Computed values

| formula | symmetry | functional | decomposition energy (negative if stable) [meV/atom] |
|---|---|---|---|
| KC₃ON₄H | C2/c, No. 15 | r²SCAN | 39 |